Simulation summary

When a Nb dopant on a vanadium site in Ta2V3Mo in R-3m, #166 (substituted fraction x = 1/12) is calculated with DFT (r2SCAN), the substitutional energy is 0.60 eV.
When a Nb dopant on a Te site in ordered KTe0.5S1.5 in P2_1/c, #14 (substituted fraction x = 1/4) is calculated with DFT-PBEsol, the substitutional energy is -2.45 eV.
We ran DFT-PBEsol on an Au dopant on a Ni site (next to 2 Co, 3 Ni and 6 Si) in Co3Ni3Si4 in Pmm2, #25 (substituted fraction x = 1/12) and found that its substitutional energy is 0.95 eV.
When an I dopant on a Se site in Th3P4-type La3Se4 (substituted fraction x = 1/16) is calculated with PET-OMat-S (machine-learned potential), the substitutional energy is 1.68 eV.
We ran MACE-MPA-0 (machine-learned potential) on C substituting for N (next to 1 In and 5 Sc) in Sc4InGaN6 in Pm (1 in 12) and found that its substitutional energy is 2.90 eV.
When Te substituting for S (site 1 of 2) in 4H-ZnS in P63mc (1 in 16) is calculated with MACE-MPA-0 (machine-learned potential), the substitutional energy is 1.23 eV.
We ran hybrid DFT (HSE06) on a Zn dopant on a Pt site in fluorite-type PtSn2 (substituted fraction x = 1/8) (remark: doubtful: it includes the strain energy of another functional's geometry) and found that its substitutional energy is 2.27 eV.
We ran hybrid DFT (HSE06) on Si substituting for As (site 1 of 2) in Al8P3As2Sb3 in Cm (1 in 4) and found that its substitutional energy is 2.22 eV.
When a Bi dopant on a Sn site in Au2AgIn2Sn in P-4m2, #115 (substituted fraction x = 1/4) is calculated with PET-OMat-S (machine-learned potential), the substitutional energy is 0.46 eV.
We ran DFT-PBEsol on Ir substituting for Sn in Cu3Sn in P63/mmc (1 in 6) (remark: doubtful) and found that its substitutional energy is 0.89 eV.
We ran PET-OMAD-S (machine-learned potential) on a S dopant on a Te site (site 1 of 2) in Y8Bi3SbTe4 in R-3m, #166 (substituted fraction x = 1/8) and found that its substitutional energy is -0.86 eV.
When Nb substituting for Ti (next to 6 Ge, 4 Si, 2 Ti and 2 W) in Ti3WGe4Si4 in P2 (1 in 6) is calculated with DFT-PBEsol, the substitutional energy is 0.41 eV.